Computed values

Task: estimate the hybrid DFT (HSE06) result for orthorhombic Y4As2PSb (Cmmm) (remark: doubtful: it includes the strain energy of another functional's geometry).
Answer: mixing enthalpy with respect to Cmmm Y4As3Sb and Cmmm Y4P3Sb -8.067 meV atom⁻¹